Simulation summary

| Formula | Symmetry | Case | Functional | Lattice constant a [Å] | Lattice constant b [Å] | Lattice constant c [Å] | Mean distance from the doped site to its 6 nearest neighbours [Å] | Change in volume per atom [%] |
|---|---|---|---|---|---|---|---|---|
| Y4AsP2Se | P2/m | Te substituting for Se, 1 in 4 | DFT (r2SCAN) | 7.046 | 4.064 | 7.071 | 3.022 | 1.337 |